First-principles data

When YScNi₂Ga₁₀ (Pmmm) is calculated with MACE-MPA-0 (machine-learned potential), the energy of formation is -0.47 eV per atom.
We ran MACE-MPA-0 (machine-learned potential) on TiHfCN (R3m) (+1.2% uniaxial strain along [1-100]) and found that its energy relative to the unstrained cell is 2.076 meV/atom and its uniaxial stress, positive in tension is 5.010 GPa.
When Fe2Co3Ni (P3m1) is calculated with DFT-PBE, the volume is 11.3 Å³ per atom.
When VSeS (P6̄m2) is calculated with PBE+D3(BJ), the net moment is 0.27 μB per atom.
We ran SevenNet-l3i5 (machine-learned potential) on AlBN₂ (P3m1) (-1.6% biaxial strain in the (0001) plane) and found that its energy relative to the unstrained cell is 7.165 meV/atom and its mean in-plane stress, positive in tension is -8.923 GPa.
We ran HSE06@PBE on smithsonite (ZnCO₃) (R3̄c) (+3% biaxial strain in the (10-10) plane, other dimensions held) and found that its theoretical band gap is 5.17 eV.
When Ti4GeC3 (P-43m) is calculated with MACE-MPA-0 (machine-learned potential) (remark: without LO-TO splitting), the top optical phonon is 489 cm⁻¹.
We ran HSEsol on InB₂Sb₃ (Fmm2) and found that its theoretical band gap is 0.00 eV.
We ran MACE-MPA-0 (machine-learned potential) on Mo₄FeCoB₄ (P4/m) and found that its volume is 10.3 Å³ per atom.
We ran GLLB-SC on HfSn₃O₈ (I4̄2m) and found that its theoretical smallest direct gap is 4.008 eV.
When BiAlO₃ (R3m) (-1.5% biaxial strain in the (0001) plane) is calculated with PBE+D3(BJ), the mean electron mass is 0.29 electron masses.
We ran LDA+SOC on Ga₃P₂As (P3m1) (-0.8% biaxial strain in the (0001) plane) and found that its hole mass (harmonic mean over directions) is 0.158 m_e.
When Na₂CdSn (P6₃/mmc) is calculated with DFT (r2SCAN), the energy of formation is -0.28 eV per atom.
When ZrGeO₄ (I4̄m2) is calculated with DFT-PBE, the mean electron mass is 0.61 electron masses.
We ran DFT (r2SCAN) on KInZr2O6 (P4/mmm) (at 5 GPa) and found that its lattice constant a is 4.062 Å, its lattice constant c is 8.117 Å, its density is 5.361 g/cm³, its mean distance to the nearest neighbour is 2.178 Å and its mean distance from the Zr site to its 6 nearest neighbours is 2.048 Å.
When an atomically thin sheet of MoSTe is calculated with PET-MAD-S 1.6 (machine-learned potential) (remark: without LO-TO splitting), the top optical phonon is 390 cm⁻¹.